{"compound": "Ti4Ta2NbVSi8", "space_group": "#65", "method": "DFT-PBE", "mean distance from Nb to its 12 nearest neighbours [Å]": 2.813}